DFT results

We ran PBEsol on Zr2ON2 [Pnma] and found that its V/N is 11 Å3/atom.

When W2SbAs3S4 [Pc] is calculated with HSE06+D3, the V/N is 20 Å3/atom.